Ba5P (C2/m) was studied in DFT-r2SCAN, where its electronic density of states at the Fermi level N(E_F) equals 0.71 per eV per atom. hexagonal SrTiSn₃ (P6₃/mmc) was studied in DFT-r2SCAN, where its electronic density of states at the Fermi level N(E_F) equals 0.50 per eV per atom. orthorhombic Au₂Zn₂Al (Pmmn) was studied in DFT-r2SCAN, where its electronic density of states at the Fermi level N(E_F) equals 0.30 per eV per atom. orthorhombic Sr₂CuGeSi₂ (Fmmm) was studied in DFT-r2SCAN, where its electronic density of states at the Fermi level N(E_F) equals 0.12 per eV per atom.